Calculated properties

## LuTaP$_2$(10-11) [P6$_3$/mmc]
r2SCAN results
E$_{surf}$: 1.8 J/m2

## CaGd$_2$ThAs$_4$(01-18) [R-3m]
r2SCAN+rVV10 results
E$_{surf}$: 0.9 J/m2

## NiAs-type manganese monoselenide(10-10) [P6$_3$/mmc]
r2SCAN results
E$_{surf}$: 0.6 J/m2

## Mo4TcGeB2 [I4/mcm], (001) surface
r2SCAN results
E$_{surf}$: 2.4 J/m2